am-InGaZnO4, H atom (neighbours Zn at 1.78 Å (which has 4 O), Zn at 1.84 Å (4 O); nearest O at 2.36 and 2.58 Å) with the most spin in its sphere at an O vacancy holding two H (charge +1; as two H on metals; the missing O was bonded to 2 In, 1 Ga and 1 Zn; nearest metals Ga at 2.1 Å, In at 2.2 Å, Zn at 2.3 Å, In at 2.5 Å and Zn at 3.2 Å) / LAK on r²SCAN geometries (remark: a learned potential made the glass; the structure isn't a minimum in HSE06; this form is never the stable one in HSE06) / isotropic ¹H hyperfine coupling: 718 MHz / principal ¹H hyperfine value (smallest in size): 717 MHz / principal ¹H hyperfine value (middle in size): 719 MHz / principal ¹H hyperfine value (largest in size): 719 MHz
N_O near the a-SiO2/a-InGaZnO4 interface (model 2), 6.4 Å into the amorphous InGaZnO4 from interface 1 / r²SCAN (remark: one site in one model; a metastable level in HSE06; the glass itself may hold the carrier; a nearby site is lower; a lower state of another sort isn't counted; includes a wider rearrangement of the stack; the same calculation in HSE06 missed its lab check) / transition level above valence band of amorphous InGaZnO4 (+2/+1): 0.80 eV / transition level above valence band of amorphous InGaZnO4 (+1/0): 0.35 eV